Computed values

compound	space group	system	functional	remark	result
bare amorphous InGaZnO4	-	intact adsorbed MgCp2, coverage 0.86 per nm²	r²SCAN on r²SCAN+rVV10 geometries	one small patch, and a learned potential made the glass; partly dissociated, with a bond stretched by over 18%; at best metastable, as a reacted form is lower	adsorption-induced vacuum level shift ΔE_vac (relative to the surface without adsorbate) -0.56 eV
gas-phase dissociation iBu → CH3CH(CH)CH3 + H	-	parent molecule: isobutyl radical	CCSD(T)//ωB97X-D3(BJ)	not checked against measurements	bond strength (BDE, 0 K) 4.59 eV
bixbyite In₂O₃	Ia3̄	Fe_In defect, on the In site with 6 O neighbours at a mean 2.19 Å, net spin 4 μB at charge +1 and 5 μB at charge 0	DD-r²SCAN	the host also self-traps holes; from an extrapolated curve; such barriers missed their lab check, and real ones can be far lower	classical barrier for hole capture at charge state 0 (configuration-coordinate diagram) 0.02 eV
free-standing rutile (P42/mnm) SnO₂(100) slab with 4 cation layers	-	bare	r²SCAN+rVV10	not checked against measurements; the k-mesh can miss a band edge	E_vac − E_VBM averaged over both surfaces 8.41 eV; depth of the conduction band minimum below the vacuum level, averaged over both faces 6.21 eV; computed bandgap (counting any surface states) 2.20 eV